Calculations on a Ga atom (bonded to 5 O; 3.73 Å from the defect) at an O vacancy (charge 0; the missing O was bonded to 1 Ga and 2 Zn; nearest metals Ga at 1.5 Å, Zn at 1.7 Å, Zn at 1.9 Å, Ga at 2.7 Å and Ga at 2.7 Å) in amorphous InGaZnO4 (cooled at 270 K/ps) with r2SCAN (remark: not checked against measurements; a learned potential made the glass; includes a lasting rearrangement of the glass; with the core hole its sign may differ) yield an initial-state Ga 1s binding-energy shift (relative to its element's mean in the defect-free film) of 0.00 eV and an initial-state Ga 1s binding-energy shift (relative to the same atom without the defect) of 0.09 eV.